First-principles data

Task: estimate the r²SCAN+rVV10 with HSE06 band edges result for the I4/mmm In(101)/Pmmm KAuO2(011) contact (remark: this method failed a lab check: a barrier's change between two metals on one substrate).
Answer: n-type Schottky barrier 0.53 eV and p-type Schottky barrier 2.37 eV

Task: estimate the r²SCAN result for a film of crystalline Ir3Pd on ZrO2 (remark: a learned potential made the glass; this method failed its lab check).
Answer: Φm,eff 4.948 eV

Q: What does r²SCAN+rVV10 give for P63/mmc C(0001) on P212121 BaGeO3(001)?
A: The shortest distance across the interface is 2.99 Å and the interface dipole Δ is -0.16 eV.

Q: What does dielectric-dependent PBE0 give for the LaTaO4/Si insulator-semiconductor interface (remark: a learned potential made the glass; this method failed its lab check)?
A: The calculated Eg of the dielectric is 5.798 eV.

Q: What does r²SCAN+rVV10 give for R-3m RbDyS2(10-14) on I-42d SiO2(100)?
A: The ideal work of separation (W_sep) is 0.61 J/m2, the shortest distance across the interface is 2.13 Å and the interface dipole Δ is -2.10 eV.

Task: estimate the r²SCAN result for 4H-SiC(0001) covered by NiAs2.
Answer: energy per unit interface area 1.67 J/m2

Q: What does HSE06 with spin–orbit coupling give for In0.3125Al0.6875P/Al0.25Ga0.75As on GaAs(001)?
A: The CBO (second layer relative to the first layer) is 0.192 eV, the VBO (first layer relative to the second layer) is -0.655 eV, the calculated band gap Eg of the first layer is 2.087 eV and the calculated band gap Eg of the second layer is 1.623 eV.

Q: What does r²SCAN give for 3C-SiC(100) covered by Ti3Pt5?
A: The energy per unit interface area is 1.03 J/m2.

Q: What does r²SCAN give for the B0.6Ba0.4O1.11N0.12/Si insulator-semiconductor interface (remark: a learned potential made the glass; this method failed its lab check)?
A: The mass density of the insulator is 3.547 g/cm^3 and the ε∞ of the gate dielectric is 2.605.

Task: estimate the r²SCAN+rVV10 result for W(110) on HfO2(110) (polar orthorhombic hafnia structure) (remark: this method failed a lab check: a work of adhesion's change between two substrates).
Answer: separation work 2.00 J/m2, W_adh (upper limit 2 × metal surface energy) 2.00 J/m2 and θc 119 deg

Task: estimate the r²SCAN+rVV10 with HSE06 band edges result for F-43m InAs(110) grown on P-4m2 Si3Ge(112) [diamond structure (110)].
Answer: VBO (film relative to the substrate) -0.54 eV and CBO (film relative to the substrate) -1.07 eV

Task: estimate the r²SCAN+rVV10 result for I4_1/amd YSi2(001)/P6_3mc ZnS(10-10) [4H polytype] (remark: this method failed a lab check: work of separation).
Answer: ideal work of separation (W_sep) 0.74 J/m2

Q: What does r²SCAN+rVV10 with HSE06 band edges give for Pb(111) on SiO2(0001) (quartz structure)?
A: The n-type Schottky barrier is 1.98 eV.

Task: estimate the r²SCAN result for InAlAs2(110) covered by Ti3Ir.
Answer: energy per unit interface area 0.09 J/m2

Q: What does r²SCAN+rVV10 with HSE06 band edges give for I4/mmm Ca4P2O(001) grown on Pnma MgB4(101)?
A: The VBO (film relative to the substrate) is -1.91 eV and the CBO (film relative to the substrate) is -0.55 eV.

Q: What does r²SCAN+rVV10 give for P6_3mc AlN(10-10)/P6_3mc GaN(10-10)?
A: The ideal work of separation (W_sep) is 4.43 J/m2, the shortest distance across the interface is 1.88 Å and the interface dipole Δ is -0.44 eV.

Q: What does r²SCAN give for the Sr0.6Si0.4O1.4/GaN insulator-semiconductor interface (remark: a learned potential made the glass)?
A: The mass density of the insulator is 3.688 g/cm^3 and the ε∞ of the gate dielectric is 2.688.

Q: What does r²SCAN+rVV10 with HSE06 band edges give for R-3m KPrO2(0001) on Cmcm CaSO4(100) (remark: 4f levels left out)?
A: The VBO (film relative to the substrate) is 6.42 eV and the CBO (film relative to the substrate) is 3.22 eV.

Task: estimate the r²SCAN result for the Lu0.6Ga0.4O1.09N0.27/SiGe insulator-semiconductor interface (remark: a learned potential made the glass; this method failed its lab check).
Answer: mass density of the insulator 8.048 g/cm^3 and ε∞ of the gate dielectric 4.066

Task: estimate the r²SCAN result for AlGaN2(0001) covered by Y3Ge5.
Answer: energy per unit interface area 0.82 J/m2

Task: estimate the HSE06 result for F-43m CdS(100) grown on P-4m2 AlInP2(001) [zincblende (100)], coincidence cell 4 (remark: not checked against measurements).
Answer: VBO (film relative to the substrate) -0.63 eV and CBO (film relative to the substrate) -0.71 eV

Q: What does dielectric-dependent PBE0 give for amorphous Y2O3 on Ge (remark: a learned potential made the glass; this method failed its lab check)?
A: The calculated Eg of the dielectric is 5.464 eV.

Task: estimate the r²SCAN with HSE06 band edges result for 4H-SiC(0001) covered by WRh3 (remark: this method failed its lab check).
Answer: n-type Schottky barrier 1.81 eV and p-type Schottky barrier 1.33 eV

Task: estimate the r²SCAN result for Ga in place of Si at the interface of C49-TiSi2(131) on Si(111) (1.3×10¹⁴ per cm²) (remark: an idealized interface; this method failed its lab check).
Answer: interface segregation energy E_seg with respect to bulk Si -0.81 eV, segregation energy from bulk C49-TiSi2 -0.09 eV, energy change on moving the impurity from the interior of Si to the interior of C49-TiSi2 -0.72 eV and change in n-type Schottky barrier height (doped − undoped) -0.01 eV